CrMoB2 [#119]; DFT (r2SCAN); calculated density: 7.45 g/cm^3; energy relative to competing phases: 16 meV atom⁻¹; cohesive energy per atom: 5.83 eV atom⁻¹; DOS(E_F): 0.30 per eV per atom
XeIBr [#14]; r²SCAN+rVV10; calculated density: 4.01 g/cm^3; energy relative to competing phases: 23 meV atom⁻¹; cohesive energy per atom: 1.06 eV atom⁻¹
Ti2RbN3 [#164]; DFT (r2SCAN); calculated density: 5.02 g/cm^3; cohesive energy per atom: 5.41 eV atom⁻¹
RbAsSe2 [#14]; r²SCAN+rVV10; calculated density: 3.89 g/cm^3; cohesive energy per atom: 3.01 eV atom⁻¹